Simulation summary

| Crystal | Symmetry | Case | Functional | Remark | Result |
|---|---|---|---|---|---|
| monoclinic HfO2 | P21/c | Ti on Hf's site next to interstitial Li, charge -1, spin 1, about C1 symmetry, nucleus: O with 2 Hf at 2.00 to 2.08 Å, 1 Li at 2.07 Å and 1 Ti at 2.19 Å, 2.19 Å from the atom with the most spin | DD-PBE0 on HSE06 geometries | - | ¹⁷O isotropic hyperfine coupling constant 2.22 MHz; anisotropic ¹⁷O hyperfine coupling constant b (A∥ = a + 2b) -0.74 MHz; quadrupolar coupling constant χ of oxygen-17 -0.71 MHz; net spin within the atom's Voronoi cell 0.033 electrons |
| cubic Y2O3 | Ia-3 | Ge on Y's site, charge 0, spin 1/2, on the Y site with 6 O at a mean 2.28 Å, about C3 symmetry, nucleus: O with 1 Ge at 1.89 Å and 3 Y at 2.35 to 2.46 Å, 1.89 Å from the atom with the most spin, mean of 3 alike | DD-PBE0 on HSE06 geometries | this charge is never the stable one | ¹⁷O isotropic hyperfine coupling constant -52.6 MHz; anisotropic ¹⁷O hyperfine coupling constant b (A∥ = a + 2b) -13.8 MHz; quadrupolar coupling constant χ of oxygen-17 -4.98 MHz; net spin within the atom's Voronoi cell 0.086 electrons |
| sapphire (aluminium oxide) | - | defect pair of Al-site Si and Al-site Ca, charge -1, spin 1/2, about C1 symmetry, nucleus: O with 1 Si at 1.75 Å and 3 Al at 1.87 to 2.15 Å, 1.75 Å from the atom with the most spin | DD-PBE0 on HSE06 geometries | this charge is never the stable one | ¹⁷O isotropic hyperfine coupling constant -108 MHz; anisotropic ¹⁷O hyperfine coupling constant b (A∥ = a + 2b) -8.47 MHz; quadrupolar coupling constant χ of oxygen-17 -3.23 MHz; net spin within the atom's Voronoi cell 0.057 electrons |
| monoclinic zirconium oxide | P21/c, #14 | defect pair of Zr-site Nb and Zr-site Ga, charge -1, spin 1/2, about C1 symmetry, nucleus: O with 1 Nb at 2.00 Å and 2 Zr at 2.10 to 2.14 Å, 2.0 Å from the atom with the most spin | DFT-HSE06 | - | ¹⁷O isotropic hyperfine coupling constant 4.05 MHz; anisotropic ¹⁷O hyperfine coupling constant b (A∥ = a + 2b) -3.57 MHz; net spin within the atom's Voronoi cell 0.024 electrons; s-orbital spin population in the atom's PAW sphere -0.001 electrons; site-projected net spin of p character (PAW sphere) -0.001 electrons |
| β-gallia | C2/m, #12 | defect pair of Ga-site Ti and Ga-site Ge, charge +1, spin 1/2, on the Ga site with 4 O at a mean 1.84 Å and the Ga site with 6 O at a mean 2.00 Å, about C1 symmetry, nucleus: O with 2 Ga at 1.82 to 1.94 Å and 1 Ti at 2.00 Å, 2.0 Å from the atom with the most spin | DD-PBE0 on HSE06 geometries | - | ¹⁷O isotropic hyperfine coupling constant 5.07 MHz; anisotropic ¹⁷O hyperfine coupling constant b (A∥ = a + 2b) -2.29 MHz; quadrupolar coupling constant χ of oxygen-17 -4.05 MHz; net spin within the atom's Voronoi cell 0.020 electrons |
| ordered Hf0.5Zr0.5O2 | Pc, #7 | defect pair of O-site N and Hf-site Ga, polar orthorhombic phase, Hf and Zr in alternate (001) planes, charge +3, spin 1/2, on the O site with 1 Hf and 2 Zr at a mean 2.11 Å, about C1 symmetry, nucleus: O with 1 Ga at 1.88 Å, 2 Zr at 2.17 to 2.27 Å and 1 Hf at 2.25 Å, 2.83 Å from the atom with the most spin | DFT-HSE06 | - | ¹⁷O isotropic hyperfine coupling constant -2.45 MHz; anisotropic ¹⁷O hyperfine coupling constant b (A∥ = a + 2b) -2.15 MHz; quadrupolar coupling constant χ of oxygen-17 -2.22 MHz; η_EFG 0.50; net spin within the atom's Voronoi cell 0.011 electrons; site-projected net spin of p character (PAW sphere) 0.009 electrons |
| C | Fd-3m | O on C's site next to Sn on C's site, charge -1, spin 1/2, about C1 symmetry, nucleus: O with 1 C at 1.30 Å and 1 Sn at 1.84 Å, part of the defect, 1.87 Å from the atom with the most spin | r2SCAN on HSE06 geometries | in a test radical the isotropic part was over 25% off the all-electron value | ¹⁷O isotropic hyperfine coupling constant -200 MHz; anisotropic ¹⁷O hyperfine coupling constant b (A∥ = a + 2b) -10.1 MHz |
| periclase (magnesia) | - | defect pair of H in an interstitial position and Mg-site Ti, charge -1, spin 1, about C3v symmetry, nucleus: O with 5 Mg at 2.05 to 2.12 Å and 1 Ti at 2.23 Å, 2.23 Å from the atom with the most spin, mean of 3 alike | DD-PBE0 on HSE06 geometries | - | ¹⁷O isotropic hyperfine coupling constant 0.78 MHz; anisotropic ¹⁷O hyperfine coupling constant b (A∥ = a + 2b) -0.90 MHz; quadrupolar coupling constant χ of oxygen-17 -0.14 MHz; net spin within the atom's Voronoi cell 0.032 electrons |